DFT results

formula & space group & functional & work function [eV] \\
\hline
Rh$_4$Tm$_3$Ge$_{13}$ (110) surface & No. 223 & DFT (r2SCAN) & 4.2 \\